Task: estimate the DFT-LDA result for the (311) surface of L12 MnPt3 in Pm-3m (5.8 Å film).
Answer: net moment 1.09 μB/atom

Q: What does HSE06 hybrid DFT give for the neutral Ti vacancy (site 1 of 3) in trigonal Al2Ti3HfC2 in P3m1, #156 (pure-element reservoirs, 32-atom supercell) (remark: doubtful: it includes the strain energy of another functional's geometry)?
A: The defect formation energy is 6.56 eV.

Q: What does DFT (PBEsol) give for the neutral Ta vacancy in cubic CoRuTaMg in F-43m, #216 (32-atom supercell)?
A: The mean outward shift of the defect site's first shell of neighbours is 0.017 Å and the largest shift of a host atom is 0.060 Å.

Q: What does HSE06 hybrid DFT give for a sheet of CoC4N2H4Cl2 in Cmmm (2 layers)?
A: The largest spin moment on one atom is 2.667 μB.

Q: What does EV93 give for monoclinic PbLi2Rb2O4(010) surface in C2/m, #12 (6.9 Å thick)?
A: The ionization energy is 3.47 eV.

Q: What does HSE06 hybrid DFT give for a S atom occupying an O lattice site (site 5 of 7) in β-V2BaP4O14 (sublattice concentration 1/28) (remark: doubtful)?
A: The theoretical widest gap near the Fermi level is 2.850 eV.

Q: What does DFT (PBEsol) give for tetragonal AlIn2AsSb2 in I-4m2, #119?
A: The volume is 30.6 Å³/atom.

Q: What does HSE06 hybrid DFT give for the neutral Se vacancy (next to 1 Hf and 2 Zr) in a sheet of ZrHf2S4Se2 (27-atom supercell)?
A: The ionization energy is 5.05 eV.

Task: estimate the AM05 result for the (11-20) surface of MgCdZn3Te5 in R3m (8.8 Å film).
Answer: electron affinity 3.30 eV

Q: What does DFT (PBEsol) give for an Y atom occupying a Sr lattice site (6-fold site) in monoclinic Ga2Sr3As4 in C2/c, #15 (sublattice concentration 1/12)?
A: The substitution energy is 0.27 eV.

Q: What does DFT-LDA give for monoclinic Co2PtFe2Mn in P2/m, #10?
A: The density of states within about 0.4 eV of the Fermi level is 1.040 states/eV per atom, the spin polarisation near the Fermi level is -60.98 % and the largest spin moment on one atom is 3.267 μB.

Q: What does r2SCAN+D3(BJ) give for a neutral Ta self-interstitial in triclinic TaZr2Se5Te in P1, #1 (36-atom supercell)?
A: The density of states within about 0.4 eV of the Fermi level is 0.410 states/eV per atom.